Calculated properties

According to MS-PBEl, Hf7ZrSi8 (Cm) (remark: doubtful: it includes the strain energy of another functional's geometry) has a ΔH$_{mix}$ relative to HfSi (Pnma) and ZrSi (Pnma) of 0.723 meV/atom.